Q: What does AMSET (r2SCAN's bands fitted to HSE06's, with spin-orbit coupling) give for orthorhombic rubidium potassium platinum telluride (RbKPtTe2) (space group Imm2) (temperature: 300, bands: hse06, carriers: holes, doping: 19)?
A: The p-type power factor anisotropy at 300 K (AMSET, best-axis peak over worst-axis value at the same doping) is 209.0.